First-principles data

## Y6Mg23 (Fm-3m), interstitial H
BEEF-vdW results
M_tot(host cell + one H atom) − M_tot(host cell): 0.00 μ_B

## Ba3PO2N2H (P2_1/c)
r2SCAN meta-GGA results
V/N: 17.3 Å^3/atom

## RbK2NaMg6Sn2O12 (C2/m)
HSE06 hybrid DFT results
computed band gap Eg: 5.05 eV

## Pb5O8 (R-3m)
HSE06 hybrid DFT results
formation enthalpy: -0.81 eV/atom

## Li2Ir (P6_3/mmc)
r2SCAN meta-GGA results
theoretical density: 7.86 g/cm3
energy relative to competing phases: 107 meV/atom
E_coh: 3.58 eV/atom
density of states at the Fermi energy: 0.52 per eV per atom

## PtAs2 (Pbca)
r2SCAN+rVV10 results
theoretical density: 10.48 g/cm3
energy relative to competing phases: 26 meV/atom
E_coh: 4.65 eV/atom
observed: PtAs2 (sperrylite, Pa-3): density = 10.6 g/cm³

## NiPtTe4 (P2/m)
r2SCAN+rVV10 results
theoretical density: 8.89 g/cm3
energy relative to competing phases: 10 meV/atom
E_coh: 3.83 eV/atom
density of states at the Fermi energy: 0.49 per eV per atom

## Cs2NaYH3F3 (R-3m)
r2SCAN meta-GGA results
V/N: 20.1 Å^3/atom